r²SCAN+rVV10 run on hydroxylated α-Al2O3(0001), with 15.3 bridging OH per nm², surface O atom (bonded to Al, and to Mo of the adsorbate; 0.6 Å above the adsorbate-free surface's top heavy atom) beside the adsorbed product of the step O-MoF5* + H2O → O-MoF4(OH)* + HF (earlier: MoF6 binds at O-H and loses F as HF), coverage 0.73 per nm² (remark: the product may have lower forms) finished: O-Al bond distance = 2.02 Å, substrate–adsorbate bond distance d(O–Mo) = 1.75 Å
r²SCAN+rVV10 run on bare (110) face of NiAl, O atom (bonded to 2 Al and Ni of the surface) of reacted CO2 (split into O (on Al and Ni) and CO (on Ni)), surface coverage 1.08 nm⁻² (remark: other products may be lower) finished: r(O_ads–Al_surf) = 1.80 Å, r(O_ads–Ni_surf) = 1.96 Å, z coordinate relative to the highest non-hydrogen atom of the slab without adsorbate = 1.0 Å